Computed values

Formula	Symmetry	Method	Result
CaLaCu4	Immm	r²SCAN	phonon-limited resistivity at room temperature along the most conductive direction (r2SCAN, with any spin-orbit correction) 21.05 micro-ohm cm
Nd5AsTe4	R-3m	Meep, on r2SCAN+rVV10	image contrast of the mask's dense lines 94.8 %; reticle-induced offset in best focus between two pitches 7.1 nm